DFT results

* alpha-quartz silicon(IV) oxide [P3221, no. 154], Fe on the Si site (Fe(Si)), charge -1, spin 5/2, about C2 symmetry, nucleus: O with 1 Si at 1.58 Å and 1 Fe at 1.83 Å, 1.83 Å from the atom with the most spin, mean of 2 alike: DD-PBE0 on HSE06 geometries a_iso(¹⁷O) -14.8 MHz, anisotropic ¹⁷O hyperfine coupling constant b (A∥ = a + 2b) -1.75 MHz, ¹⁷O nuclear quadrupole coupling e²Qq/h -3.31 MHz, ∫(ρ↑ − ρ↓) dV over the atom's Voronoi cell 0.139 electrons
* baddeleyite-type hafnium(IV) oxide, C on the O site (C(O)), charge -1, spin 1/2, on the O site with 4 Hf at a mean 2.20 Å, about C1 symmetry, nucleus: O with 4 Hf at 2.12 to 2.29 Å, 2.68 Å from the atom with the most spin: r2SCAN on HSE06 geometries (remark: this charge is never the stable one; in a test radical the isotropic part was over 25% off the all-electron value) a_iso(¹⁷O) -20.4 MHz, anisotropic ¹⁷O hyperfine coupling constant b (A∥ = a + 2b) -5.82 MHz
* corundum (aluminum(III) oxide), Si–H complex (Si(Al)–H(i)), charge -1, spin 1/2, about C3 symmetry, nucleus: O with 3 Al at 1.78 to 1.88 Å, 2.6 Å from the atom with the most spin, mean of 3 alike: r2SCAN on HSE06 geometries (remark: in a test radical the isotropic part was over 25% off the all-electron value) a_iso(¹⁷O) -54.1 MHz, anisotropic ¹⁷O hyperfine coupling constant b (A∥ = a + 2b) -7.31 MHz